ZrPt₂S₂Se₄ (space group No. 156) by vdW-DF2 => calculated band gap 0.4 eV
C₁₆H₆S₆ (space group No. 15), at 3 GPa by DD-r2SCANH => calculated band gap 2.1 eV
Zr₅Te₄ (space group No. 87), +3% uniaxial strain along [100] by r2SCAN+rVV10 => calculated band gap 0.0 eV
LaFe₂AlO₆ (space group No. 123) by HSEsol => calculated band gap 0.0 eV
zinc-blende Si₀.₅Ge₀.₅ (space group No. 216), -2.4% uniaxial strain along [001] by PBEsol (remark: doubtful: the gap is so narrow that the bands may be crossed or inverted) => calculated band gap 0.1 eV [measured: Si0.5Ge0.5 (alloy, amorphous): optical gap = 1.45 eV (film, hydrogenated a-Si,Ge:H, about 50 at.% Ge, glow discharge, Tauc plot)]
Zr₂VS₄Se₂ (space group No. 156), at 6 GPa by HSE06+D3(BJ) => calculated band gap 0.0 eV
AuNCO (space group No. 6), on the lattice of AgNCO by r2SCAN50 => calculated band gap 3.6 eV
TiSeSN₃Cl₂ (space group No. 2) by LAK => calculated band gap 0.0 eV
TaW₆Al (space group No. 123) by OFR2 => calculated band gap 0.0 eV
cubic InN, +2.25% shear strain between [110] and [001] by MS-PBEl => calculated band gap 0.0 eV [measured: unstrained InN (zincblende, F-43m): band gap = 0.61 eV (direct)]
C₈H₁₀P₂ (space group No. 14), at 2 GPa by HSE06+D3(BJ) => calculated band gap 4.2 eV
TaNb₂WSe₈ (space group No. 187) by r2SCAN+rVV10 => calculated band gap 0.0 eV
Fe₃As (space group No. 223) by HISS => calculated band gap 0.0 eV
β-Sn (space group No. 141), +2.25% shear strain between [110] and [001] by r²SCAN => calculated band gap 0.0 eV [measured: unstrained Sn (I41/amd): band gap = 0 eV (a metal, no gap)]
Sr2Ca2Si3GeN4 (space group Pm) by rev-vdW-DF2 => calculated band gap 0.0 eV
ZrTiGe2O8 (space group I-4), +2.4% biaxial strain in the (001) plane by DD-r2SCANH => calculated band gap 4.4 eV